Simulation summary

At the PBEsol+DMFT level, BrClV (space group P3m1) (remark: not the ground state) shows a largest long-lived d-shell local moment in the paramagnetic state of 2.981 Bohr magnetons and a largest instantaneous d-shell magnetic moment of 3.062 Bohr magnetons.
According to LDA, NiRuTiZn (space group Pmmm) has a calculated E_g of 0.0 eV.
Experimentally, unstrained MgO3Ti (geikielite, R-3) has a band gap of 3.7 eV. According to r²SCAN+D3(BJ)-ATM, geikielite (MgO3Ti) (space group R-3) ((11-20) biaxial strain, ε = +2%) has a calculated smallest valence-to-conduction band gap at the same k-point of 3.946 eV.
At the MACE-MPA-0 (machine-learned potential) level, AgCdLiS4Si (space group I-4) shows a c44 of 21.50 GPa, a Poisson's ratio (Voigt–Reuss–Hill average) of 0.328, a polycrystalline longitudinal sound velocity of 4.331 km s⁻¹, a transverse wave speed c_T in a polycrystalline solid of 2.192 km s⁻¹ and an elastic Debye temperature θ_D of 261.1 K.
According to r²SCAN+rVV10, Au2Ba2Ge4SbSn (space group Amm2) has a formation energy from the elements of -0.5 eV/atom.
According to HSE06, Cs2MgPbTe4 (space group I-42m) has a calculated smallest valence-to-conduction band gap at the same k-point of 1.425 eV and an orientationally averaged effective hole mass (harmonic average) of 0.576 m0.
According to r²SCAN, C2N3Nb4V (space group P-6m2) has a resistivity ρ at 300 K of 51 μΩ cm.
According to r²SCAN, AgAlSe2 (space group P3m1) (uniaxially strained by +0.75% along [1-100]) (remark: without LO-TO splitting) has a maximum zone-center phonon frequency (no LO-TO splitting) of 360 cm-1.
According to HSE06, Cu2S2Se2SiZn (space group Fmm2) (P = 2 GPa) has an atomic volume of 19 Å³ per atom.
According to r²SCAN, GaIn5Rh4Ru2 (space group I4mm) (uniaxially strained by +2% along [110]) has an atomic volume of 16 Å³ per atom.
At the HSE06 level, AlTiW (space group I4mm) shows a minimum optical phonon frequency ω_min at the Γ point (imaginary modes negative) of 215.2 cm-1.
At the PET-OMat-S (machine-learned potential) level, CeHS (space group P6_3/mmc) shows a minimum optical phonon frequency ω_min at the Γ point (imaginary modes negative) of 93.31 cm-1.